DFT results

| crystal | system | method | remark | result |
|---|---|---|---|---|
| Si-OH/Ge-H-terminated Si0.5Ge0.5(100), every dimer having OH on its Si and H on its Ge, on alternate sides of the row | reaction Ge-H* + MoOCl4 → Ge-MoOCl3* + HCl, surface cell area 1.22 nm² | HSE06-D3(BJ)//r2SCAN+rVV10 | not checked against measurements; one random arrangement of the alloy | ΔE, separated reactants → adsorbed products -1.32 eV; ΔE, separated reactants → separated products -1.31 eV; by-product desorption energy 0.01 eV |
| bare (110) face of molybdenum | reaction MoO2Cl2 → MoO2Cl* + Cl* at a full inhibitor layer of pinacolborane (bound by HBpin → BC6H12O2* + ½ H2; 2.6 per nm²), less one molecule per cell,, surface cell area 1.54 nm² | rev-vdW-DF2//r2SCAN+rVV10 | not checked against measurements | ΔE, separated reactants → adsorbed products -5.21 eV |
| amorphous InGaZnO4 with 6.9 OH per nm² | reaction Ru(tmm)(CO)3 → Ru(tmm)(CO)2* + CO (Ru(tmm)(CO)3 = tricarbonyl(trimethylenemethane)ruthenium) at a full inhibitor layer of aniline (bound by aniline + OH* → C6H6N* + H2O; 4.3 per nm²), less one molecule per cell,, 1.16 nm² cell | HSE06-D3(BJ)//r2SCAN+rVV10 | not checked against measurements; one patch of a glass that a learned potential made; the slab has a lower form | ΔE, separated reactants → adsorbed products 2.25 eV; ΔE, separated reactants → separated products 1.54 eV |
| aminated (001) facet of monoclinic HfO2 with bridge sites occupied by NH2 at 3.8 groups/nm² and OH at 3.8 groups/nm² | reaction [C4H9S]* + HfCl4 → Cl* + [C4H9S]HfCl3 at a full inhibitor layer of butanethiol (bound by BuSH + NH2* → C4H9S* + NH3; 3.8 per nm²), surface cell area 1.06 nm² | optB88-vdW//r2SCAN+rVV10 | not checked against measurements; in the adsorbed product the ligand only bridges to the surface; the slab has a lower form | ΔE, separated reactants → adsorbed products 0.18 eV |